Computed values

## amorphous 2:2:1 indium-gallium-zinc oxide, Zn atom (bonded to 4 O at 1.91 to 2.02 Å), no defects, quench #3
DFT (r2SCAN) results
remark: such values missed their lab check; a learned potential made the glass
⁶⁷Zn quadrupolar coupling constant C_Q: 21.8 MHz
quadrupolar asymmetry parameter ηQ: 0.83

## amorphous 1:1:4 indium-gallium-zinc oxide, Zn atom (bonded to 5 O; 3.16 Å from the defect) at interstitial H (charge -1; as H on metal; nearest metals In at 1.8 Å, In at 2.0 Å, Zn at 3.0 Å, Zn at 3.0 Å and Zn at 3.2 Å)
DFT (r2SCAN) results
remark: such values missed their lab check; a learned potential made the glass; usually not the lowest form at this charge; includes a lasting rearrangement of the glass
⁶⁷Zn quadrupolar coupling constant C_Q: -13.0 MHz
quadrupolar asymmetry parameter ηQ: 0.70

## amorphous InGaZnO4 with a low mass density of 4.75 g cm⁻³, Zn atom (bonded to 4 O at 1.92 to 2.01 Å), no defects, quench #6
LAK on r²SCAN geometries results
remark: such values missed their lab check; a learned potential made the glass
⁶⁷Zn quadrupolar coupling constant C_Q: 24.8 MHz

## amorphous 5:1:6 indium-gallium-zinc oxide, Zn atom (bonded to 4 O; 3.57 Å from the defect) at an O vacancy holding one H (charge +1; as H on metal; the missing O was bonded to 1 In, 1 Ga and 2 Zn; nearest metals Ga at 1.8 Å, Zn at 2.0 Å, In at 2.1 Å, Zn at 2.7 Å and Zn at 3.0 Å)
LAK on r²SCAN geometries results
remark: such values missed their lab check; a learned potential made the glass
⁶⁷Zn quadrupolar coupling constant C_Q: 8.5 MHz